Computed values

Pd diffusion along the Σ3 (111)[1-10] symmetric tilt grain boundary in fcc Cu was studied in PBEsol (remark: the same calculation in r2SCAN missed its lab check), where its energy barrier for migration along [1-10] of the pair formed by Pd on a Cu site and a Cu vacancy equals 0.91 eV and its energy barrier for migration along [11-2] of the pair formed by Pd on a Cu site and a Cu vacancy equals 0.91 eV.